ωB97X-D3(BJ) predicts that the protonolysis reaction AlH(CH3)2(g) + CH3CH2OH(g) → AlH(CH3CH2O)(CH3)(g) + CH4(g) has a newly formed Al–O bond distance in product 1 of 1.70 Å, a first-product Mayer bond order for the newly created Al–O bond of 1.16, a Hirshfeld charge q(Al) in the first product of 0.58 e, a new H–C bond length in the second product of 1.10 Å and a Mayer bond index for the H-C bond formed in the second product of 1.00.

ωB97X-D3(BJ) gives the protonolysis reaction Al(CH3O)(CH3)2(g) + CH3OH(g) → Al(CH3O)2(CH3)(g) + CH4(g) a newly formed Al–O bond distance in product 1 of 1.70 Å, a first-product Mayer bond order for the newly created Al–O bond of 1.14, a Hirshfeld charge q(Al) in the first product of 0.66 e, a new H–C bond length in the second product of 1.10 Å and a Mayer bond index for the H-C bond formed in the second product of 1.00.

ωB97X-D3(BJ) predicts that the transition state of the gas-phase ligand exchange MoO2(acac)2 + Al(CH3)2Cl → MoO2(acac)Cl + Al(acac)(CH3)2 (singlet path; acac: acetylacetonate) has a r_Al–O (forming bond) of 1.87 Å and a Mayer's bond order for the nascent aluminum-oxygen bond of 1.18.

ωB97X-D3(BJ) predicts that gaseous Al(OH)(Me-amd)2 (name: bis(N,N'-dimethylacetamidinato)(hydroxo)aluminium) has a distance between Al and O of 1.738 Å, a shortest distance from the central aluminum atom to a ligand nitrogen atom of 1.926 Å, a longest Al(center)–N(ligand) distance of 2.035 Å, a N-Al-N bond angle (min.) of 67 deg, a widest angle at aluminum between two Al–N bonds of 157 deg and a smallest N–Al–O bond angle of 100 deg.